m-hafnium oxide, tungsten at an interstitial site, charge -1, spin 1/2, about C1 symmetry, nucleus: O with 4 Hf at 2.15 to 2.26 Å, 3.03 Å from the atom with the most spin | DD-PBE0 on HSE06 geometries | isotropic ¹⁷O hyperfine coupling a -43.3 MHz | axial ¹⁷O hyperfine coupling b (A∥ = a + 2b) -6.67 MHz | quadrupole coupling eQVzz/h of ¹⁷O -0.62 MHz | net spin on the atom (in its Voronoi cell) 0.070 electrons
one Rh atom on free-standing monolayer 1H-MoS2 with one S vacancy in the upper face | HSE06+rVV10 on r2SCAN+rVV10 geometries (remark: not checked against measurements) | barrier to pass through the sheet from where it lands (from above) 5.01 eV | barrier to pass through the sheet from where it lands (from below) 3.18 eV
bare NiAl(110) surface, N atom (bonded to 2 C and Si) of intact adsorbed SiH2(NMe2)2, areal coverage of 1.08 per square nanometer | r2SCAN on r2SCAN+rVV10 geometries | Bader charge of N (ground state) -1.57 e
free-standing defect-free H-phase WSe2 monolayer with one Cu adatom, at 4% biaxial tensile strain, at the relaxed adatom position | r2SCAN+rVV10 (remark: this method missed its lab check) | distance from the sheet's mid-plane 2.65 Å
AlN (wurtzite), Zn content 16.7% and Si content 16.7% of cation sites, zero stress, single Al32Zn8Si8N48 SQS, lowest-energy unconstrained switching path found, 48 f.u. reversed | PBEsol (remark: not checked against measurements) | switching barrier 90.3 meV per formula unit
half-monolayer (2×1) phase of O in triply coordinated sites on Mo(110), surface Mo atom (bonded to O and 10 Mo, and to O of the adsorbate; 1.1 Å below the adsorbate-free surface's top heavy atom; one of 2 alike) beside intact adsorbed MoO2Cl2, areal coverage of 0.89 per square nanometer | r2SCAN ΔSCF on r2SCAN+rVV10 geometries (remark: its lab check passed, but had no case like this; partly dissociated, with a bond stretched by over 18%) | core-level Mo 3d5/2 binding energy (from the Fermi level, calibrated to one measured line) 228.20 eV | core-level Mo 3d5/2 binding-energy shift (relative to the substrate's own line) 0.30 eV | initial-state part of the Mo 3d5/2 shift (relative to the substrate's own line) 0.45 eV | final-state (screening) part of the Mo 3d5/2 shift (relative to the substrate's own line) -0.15 eV
am-Ga2O3, Ga atom (bonded to 6 O; to 5 O without the defect; 3.80 Å from the defect) at an O vacancy (charge 0; the missing O was bonded to 3 Ga; nearest metals Ga at 1.7 Å, Ga at 1.9 Å, Ga at 3.1 Å, Ga at 3.2 Å and Ga at 3.7 Å) | LAK on r2SCAN geometries (remark: such values missed their lab check; a learned potential made the glass; includes a lasting rearrangement of the glass) | quadrupole coupling C_Q of ⁷¹Ga 13.4 MHz
substitutional Cl at the O site in amorphous InGaZnO4 quenched at 270 K/ps, nearest neighbors of the original O atom: Ga (1.87 Å), Zn (2.03 Å), Zn (2.05 Å), In (2.26 Å), E_F = E_C, vs. ½Cl2 and ½O2 | r2SCAN (remark: a learned potential made the glass; not checked against measurements; one site in one model; includes a lasting rearrangement of the glass) | formation energy (charge +1) 1.23 eV
W(110) (clean surface), reaction Hf(NMe2)4 → C8H23HfN4* + H* (by C-H scission; Hf(NMe2)4 = tetrakis(dimethylamido)hafnium) at a full inhibitor layer of butanal (bound by butanal → C4H7O* + ½ H2; 4.0 per nm²), less one molecule per cell,, 1.48 nm² periodic slab model | rev-vdW-DF2//r2SCAN+rVV10 (remark: not checked against measurements) | transition-state energy (relative to the separated reactants) -0.20 eV | activation barrier (from the adsorbed state) 0.74 eV | shift of the transition-state energy by the inhibitor (inhibited less uninhibited surface, each at its best site) 2.84 eV | reaction energy (from the separated reactants to the adsorbed products) -1.01 eV
the aqueous conversion of [Co(NH3)2(OH)(H2O)3]⁺ (octahedral, quartet) to [Co(NH3)2(OH)(H2O)]⁺ (tetrahedral, quartet), balanced by liquid water | ωB97M-V/SMD//B3LYP-D4 with 12 explicit outer waters and a learned potential's vibrations (remark: not checked against measurements; unsure by about 10 kJ/mol) | standard Gibbs energy change at 25 °C 23.0 kJ/mol
CoSi2, open step along [11-2] on the (111) surface, fluorite structure, unreconstructed, terrace ending in a whole Si-Co-Si layer, one layer high, from the vicinal (375) surface with terraces 9.4 Å wide, third lowest-energy edge termination in PBEsol at midway chemical potentials, whose least coordinated atom is Co with 4 neighbours, with 1 fewer Si atom per period than the crystal and its terraces would have, for the Co atom with 6 neighbours within 2.76 Å | PBEsol | outward displacement from the bulk site (normal to the vicinal surface) -0.04 Å | mean change in its bond lengths from the bulk -0.8 % | centre of its occupied d states (relative to the Fermi level) -1.99 eV
H3PO4-assisted Si-O hydrolysis step in aqueous etching of SiO2 (modeled by the SiF3-OSi(OH)3 cluster), 3 additional explicit water molecules, 1 M etchant, associative mechanism | ωB97M-V/SMD//B3LYP-D4 (remark: this method missed its lab check) | electronic energy of the fourth transition state relative to the separated reactants (Si-O breaks) -34.9 kJ/mol | electronic energy of the product complex relative to the separated reactants -39.5 kJ/mol